First-principles data

hydroxylated m-HfO₂(001) with 7.6 bridging OH per nm², reaction O-H* + O-Ta(NtBu)(NEt2)2* → (O)2Ta(NtBu)(NEt2)* + HNEt2 (later ligand exchange; following O-H* + Ta(NtBu)(NEt2)3 → O-Ta(NtBu)(NEt2)2* + HNEt2; the grafted Ta is bonded to two O and one OH of the surface), 1.06 nm² supercell by HSE06-D3(BJ)//r2SCAN+rVV10 -> E_LUMO of the reacted slab vs. vacuum (any gas-phase product removed) -1.79 eV
Sc/W co-substituted Pca2₁ HfO₂ (Sc on 12.5% of cation sites, W on 6.25% of cation sites), zero external stress, random alloy modelled by one Hf₂₆Sc₄W₂O₆₄ SQS by DFT-HSE06 (remark: not checked against measurements) -> calculated electronic band gap (counting any defect levels) 3.87 eV
amorphous InGaZnO₄ with 6.9 OH/nm², band of the O-H stretch of OH bonded to Ga (one mode per cell) at the reacting site before the step O-H* + HfCl4 → O-HfCl3* + HCl, cell area 1.2 nm² by DFT-PBEsol (remark: such values missed their lab check in r2SCAN+rVV10; one small patch, and a learned potential made the glass) -> ω_harm 3717 cm⁻¹
grain boundary diffusion of Ta along the Σ5 (210)[001] symmetric tilt grain boundary in fcc Ir by DFT-PBEsol (remark: the same calculation in r2SCAN missed its lab check) -> E_seg relative to the most stable bulk Ir site (negative = bound) -0.18 eV
gaseous MgH, name: magnesium monohydride by G0W0@ωB97X-D3(BJ)//ωB97X-D3(BJ) (remark: not checked against measurements) -> ionization energy of occupied level 1, counted from the highest, degenerate levels grouped 7.1 eV, ionization energy of occupied level 2, counted from the highest, degenerate levels grouped 9.9 eV, ionization energy of occupied level 3, counted from the highest, degenerate levels grouped 10.8 eV
Si, As-Pt pair (As_Si–Pt_Si), M_tot = 0 μ_B at q = +1, M_tot = 1 μ_B at q = 0 by DFT-HSE06 (remark: such values missed their lab check) -> reorganisation energy λ for q = +1, starting at the q = 0 equilibrium geometry 0.13 eV, electron–phonon coupling strength (Huang–Rhys factor) in charge state +1, from the geometry of charge state 0 6.4, effective vibrational energy ħΩ of the charge +1 state along the +1/0 configuration coordinate 20 meV, reorganisation energy λ for q = 0, starting at the q = +1 equilibrium geometry 0.12 eV, electron–phonon coupling strength (Huang–Rhys factor) in charge state 0, from the geometry of charge state +1 6.2, effective vibrational energy ħΩ of the charge 0 state along the +1/0 configuration coordinate 20 meV
amorphous oxide of Ga and Zn in the atomic ratio 1:5, O atom (bonded to 4 Zn; 2.86 Å from the defect) at interstitial H (charge +1; as a hydroxyl; nearest metals Zn at 2.5 Å, Zn at 2.5 Å, Ga at 2.7 Å, Zn at 2.9 Å and Zn at 3.3 Å) by HSE06 on r2SCAN geometries (remark: such values missed their lab check; a learned potential made the glass) -> nuclear quadrupole coupling constant C_Q of ¹⁷O -1.47 MHz
GaN, As-As pair (As_N–As_N), charge +1, spin 1/2, about Cs symmetry, nucleus: Ga with 4 N at 1.95 to 1.96 Å, 3.31 Å from the atom with the most spin, mean of 2 alike by DFT-HSE06 (remark: the isotropic part lacks core polarization) -> ⁶⁹Ga isotropic hyperfine coupling -7.11 MHz, Ga-69 dipolar hyperfine constant A_dip (A∥ = A_iso + 2A_dip) 0.81 MHz
amorphous In-Ga-Zn-O (In:Ga:Zn = 2:1:1), O atom (neighbours Ga at 1.91 Å (which has 4 O), In at 2.21 Å (5 O), In at 2.22 Å (6 O), In at 2.29 Å (6 O); 3.23 Å from the defect) at an O vacancy holding one H (charge 0; as H on metal; the missing O was bonded to 2 In and 1 Ga; nearest metals In at 1.7 Å, Ga at 2.0 Å, In at 2.2 Å, Zn at 3.8 Å and In at 3.9 Å) by LAK on r2SCAN geometries (remark: not checked against measurements; a learned potential made the glass; it may ionize in a larger cell; this form is never the stable one in HSE06) -> ¹⁷O isotropic hyperfine coupling constant -75.0 MHz, smallest-magnitude ¹⁷O A-tensor principal component -62.0 MHz, oxygen-17 principal hyperfine parameter A of intermediate magnitude -62.0 MHz, largest-magnitude principal component of the oxygen-17 hyperfine interaction -101 MHz
gaseous GaMe2(SiCl3), name: dimethyl(trichlorosilyl)gallium by G0W0@ωB97X-D3(BJ)//ωB97X-D3(BJ) -> ionization energy of occupied level 1, counted from the highest, degenerate levels grouped 9.6 eV
NH₃-assisted hydrolysis of the Ge–Si bond in the SiGe cluster model GeH₂(OH)-SiH₃ in aqueous solution, microsolvated by 3 additional H2O, c(etchant) = 1 mol/L, direct path without an adduct by PBE0-D3(BJ)/SMD//B3LYP-D4 (remark: this method missed its lab check) -> Gibbs free energy of the reactant complex relative to the separated reactants at 25 °C 18.3 kJ/mol, Gibbs free energy of the first transition state (Ge–O formation, Ge–Si cleavage and H transfer) relative to the separated reactants at 25 °C 122.4 kJ/mol, Gibbs free energy of the intermediate (bond cleaved, new group on the central atom) relative to the separated reactants at 25 °C 104.1 kJ/mol, relative free energy of the second transition structure (H transfer) at 25 °C, with the sum of the isolated reactants set to zero 114.1 kJ/mol, Gibbs free energy of the product complex relative to the separated reactants at 25 °C 9.5 kJ/mol
column-ordered wurtzite AlN with dopants occupying complete c-axis columns (Mg on 12.5% and Hf on 12.5% of all cation sites), stress-free Al₃₆Mg₆Hf₆N₄₈ supercell, coherent polarization reversal via the layered hexagonal structure by r2SCAN+rVV10 -> volume per cation at the transition state 21.05 Å3, c/a ratio in the transition-state geometry 1.276, calculated electronic band gap (at the transition state) 2.64 eV
HfO₂ in the polar orthorhombic Pca2_1 structure with Gd replacing 12.5% and Si replacing 6.25% of the cations, charge-balanced by vacancies on 3.12% of the O sites, stress-free, one Hf₂₆Gd₄Si₂O₆₂ SQS, homogeneous ferroelectric reversal, oxygen shifting across the cation planes via the Pbcm phase by HSE06 on r2SCAN+rVV10 geometries (remark: not checked against measurements; the polar phase is strongly distorted) -> polarization switching barrier 218.5 meV per formula unit
O dangling bond (backed by one Si) with Cl in place of the O near the interface of SiO2 on Si(110), 5.8 angstroms inside the SiO₂ (amorphous) from interface 1 by DFT-r2SCAN (remark: one site in one model; not checked against measurements) -> energy of the passivation reaction with Cl₂ and O₂ molecules as atom reservoirs, Fermi level at the mid-gap of Si, exothermic < 0 -0.32 eV
amorphous In-Ga-Zn-O (In:Ga:Zn = 5:1:6), In atom (with a share of the trapped electrons; neighbours O at 2.15, 2.17, 2.24 and 2.49 Å; nearest metal Zn at 2.72 Å; 3.1 Å from the defect) at interstitial H (charge -1; as a hydroxyl; nearest metals Zn at 2.4 Å, Zn at 2.4 Å, In at 2.6 Å, In at 2.7 Å and Ga at 3.1 Å) by DFT-r2SCAN (remark: such values missed their lab check, which had only other elements; a learned potential made the glass; it may ionize in a larger cell; metals trap two of the electrons, and in HSE06 such forms are almost never as stable as charge +1) -> ¹¹⁵In C_Q -310 MHz, η (EFG) 0.76
4H-SiC (P63mc), As on Si's site next to Cl on C's site, 4H polytype, charge +1, spin 1/2, on the hexagonal site of C and the hexagonal site of Si, about Cs symmetry, nucleus: As with 3 C at 1.91 Å and 3 Si at 2.51 Å, part of the defect, 4.23 Å from the atom with the most spin by r2SCAN on HSE06 geometries (remark: rough, as it's sensitive to the k-mesh; the isotropic part lacks core polarization; in a test radical the isotropic part was over 25% off the all-electron value) -> A_iso(⁷⁵As) 9.18 MHz, ⁷⁵As anisotropic HFCC (A∥ − A_iso)/2 0.10 MHz
As impurity at the bcc-Mo Σ11(332)[11̄0] STGB, 1 solute atom per 0.93 nm² by DFT-r2SCAN (remark: this method missed its lab check) -> segregation energy at the preferred site with respect to the substitutional position in bulk Mo (negative = exothermic) -0.98 eV
single Pd adatom at a close-packed step of Cu(100) by transition-state theory on r2SCAN+rVV10 (remark: this method missed its lab check on barriers) -> hopping rate per path for step descent at 25 °C 7.6e-09 s⁻¹, hopping rate per path for step descent at 100 °C 0.00011 s⁻¹, hopping rate per path for step descent at 250 °C 5.7 s⁻¹, hopping rate per path for step descent at 400 °C 2400 s⁻¹
cubic Y₂O₃ (Ia3̄), Hf-O pair (Hf_Y–Oᵢ), charge 0, spin 1/2, on the Y site with 6 O at a mean 2.28 Å, about C1 symmetry, nucleus: O with 1 Hf at 2.11 Å, 1 O at 2.16 Å and 3 Y at 2.29 to 2.52 Å, part of the defect and with the most spin by PBEsol on HSE06 geometries (remark: this charge is never the stable one) -> isotropic ¹⁷O HFCC -35.3 MHz, ¹⁷O dipolar hyperfine coupling T (A∥ = a_iso + 2T) -78.6 MHz, ¹⁷O quadrupole coupling constant -8.53 MHz, net unpaired spin inside the atomic Voronoi polyhedron 0.510 electrons
Ge on Si's site near the interface of HfO2/SiO2 on Si(001), 1.2 Å into the amorphous SiO2 from interface 2, the first interface of SiO2 with HfO2, at a site bonded to 4 O by HISS (remark: one site in one model; one charge is only metastable; includes a wider rearrangement of the stack; the same calculation in HSE06 missed its lab check) -> (0/-1) charge transition level above the Si VBM 1.82 eV
CH* on Al₃Ti(110) (Al-terminated) with 10.7 N per nm² pre-adsorbed, surface cell area 1.4 nm² by r2SCAN+rVV10//rev-vdW-DF2 (remark: the same calculation in rev-vdW-DF2 missed its lab check on clean surfaces; the surface itself rearranges; the layer rearranges into a higher form than its reference, and a lower one may exist) -> energy of formation from CH₄(g) and H₂(g) 0.93 eV, weakening of adsorption relative to the clean surface (positive if weaker) -0.38 eV
C on Se's site beside C on Se's site in the same plane in free-standing monolayer 2H-WSe2 by rev-vdW-DF2 (remark: a lower bound, as the guest's own compounds aren't counted; not checked against measurements) -> neutral formation energy, W-rich, with C from graphite 4.30 eV, neutral formation energy, Se-rich, with C from graphite 5.78 eV
CH₃OH on Ru(0001) precovered with C7H11 (2,4-dimethylpentadienyl) at 1.3 per nm², 1.59 nm² cell, dmpd: 2,4-dimethylpentadienyl by RPBE//rev-vdW-DF2 (remark: the same calculation in rev-vdW-DF2 missed its lab check on clean surfaces) -> ΔE_ads (negative for stable adsorption) 0.05 eV
ordered Hf₀.₅Zr₀.₅O₂ (Pc), Al-Si pair (Al_Hf–Si_Hf), polar orthorhombic phase, Hf and Zr in alternate (001) planes, charge 0, spin 1/2, about C1 symmetry, nucleus: Zr with 7 O at 2.02 to 2.37 Å, 2.15 Å from the atom with the most spin by DFT-HSE06 (remark: a lower, rearranged state exists; the isotropic part lacks core polarization) -> axial hyperfine parameter b of ⁹¹Zr (defined by A∥ = a + 2b) -0.60 MHz
Al(EtCp)Cl adsorbed on Al-terminated Ni2Al3(10-11) by rev-vdW-DF2 -> shortest Al(adsorbate)–Al(surface) bond length 2.64 Å, shortest C–Al bond length between adsorbate and surface 2.08 Å, shortest Cl–Al bond length between adsorbate and surface 2.38 Å, r_max(C–C), adsorbate-internal bonds 1.56 Å, intra-adsorbate Al–C bond length 1.98 Å, intra-adsorbate Al–Cl bond length 2.40 Å
the aqueous cleavage of the Si-Cl bond of Si(SiH3)3-Cl (a cluster model of silicon after a halogen's etch) by NH3, 3 further explicit waters, etchant at 1 mol/L, associative path by r2SCAN-D4/SMD//B3LYP-D4 (remark: this method missed its lab check; rough, as its top isn't a saddle) -> largest free energy barrier at 25 °C measured from the reactants or any preceding minimum 45.1 kJ/mol, log10 k (Eyring, per bond, k in s⁻¹, 25 °C, 1 M etchant) 4.9
h-BN (P6₃/mmc), Mg-Mg pair (Mg_B–Mg_B), -2 charge state, lattice parameters fixed at experimental values by DFT-r2SCAN (remark: such values missed their lab check, which had only other elements) -> initial-state B 1s core-level binding energy shift relative to the pristine crystal for an atom 2.0 Å from the defect center -1.78 eV, initial-state B 1s core-level binding energy shift relative to the pristine crystal for an atom 2.5 Å from the defect center -1.46 eV, initial-state B 1s ΔBE referenced to the defect-free host (1 atom, distance to defect center 2.8 Å, algebraic minimum over 2 nonequivalent sites at that distance) -2.88 eV, B 1s BE shift vs. defect-free bulk in the initial-state approximation (single atom 2.8 Å from the defect centre, higher-valued of 2 environments at this distance) -2.07 eV, initial-state B 1s core-level binding energy shift relative to the pristine crystal for an atom 3.3 Å from the defect center -1.80 eV, initial-state B 1s core-level binding energy shift relative to the pristine crystal for an atom 3.4 Å from the defect center -1.88 eV
SiH3SiH2SiH2 adsorbed on Ru/Si-terminated CsCl-type RuSi(110) precovered with 6.2 CO per nm², surface cell area 0.97 nm² by r2SCAN+rVV10//rev-vdW-DF2 (remark: the same calculation in rev-vdW-DF2 missed its lab check on clean surfaces) -> energy of formation from SiH₄(g) and H₂(g) -1.40 eV
Al₂O₃ layer on the (0001) surface of Al₀.₂₅Ga₀.₇₅N, N atom (bonded to 2 Al at 1.89 to 2.15 Å and 2 Ga at 1.94 to 1.96 Å; 3.2 Å from the defect's centre; 0.8 Å into the Al0.25Ga0.75N from the interface at the N face (000-1) of Al0.25Ga0.75N) at an N dangling bond (backed by three Al) (charge 0; spin moment 1 μB; 1.3 Å into the Al0.25Ga0.75N from the interface at the N face (000-1) of Al0.25Ga0.75N) in a stack by PBEsol ΔSCF on HSE06 geometries (remark: atoms' shifts narrowly missed their lab check; one small model of the interface; the glass has partly ordered) -> ΔE_init(N 1s) relative to the mean binding energy inside defect-free Al₀.₂₅Ga₀.₇₅N -0.43 eV, final-state contribution to the N 1s binding-energy shift relative to the mean line inside defect-free Al₀.₂₅Ga₀.₇₅N 0.02 eV
the reaction CNH2* → NH2* + C* on Si-terminated Mo5Si3(110) by optB88-vdW//rev-vdW-DF2 (remark: not checked against measurements) -> surface reaction energy ΔE, each adsorbate in its own cell -0.02 eV
the reaction Si3H8* → SiH3SiH2* + SiH3* on Si-terminated IrSi(011) (axes b < a < c) precovered with 5.1 F per nm², 1.57 nm² cell by rev-vdW-DF2 (remark: not checked against measurements; an adsorbed state may be short-lived; it may split as it lands; a bond is so stretched that an adsorbate may be little more than its pieces) -> surface reaction energy ΔE, each adsorbate in its own cell -2.76 eV
uncoated MgO(100) substrate, ordered monolayer of the sulfonic acid C4H10O3S (R-SO3H → RSO3* + H*, R = butyl, H* on a surface anion) by BEEF-vdW on rev-vdW-DF2 geometries (remark: this kind of calculation missed its lab check) -> surface density that minimises the energy per adsorbed molecule (3.25, 3.79 and 4.55 compared) 3.25 molecules/nm²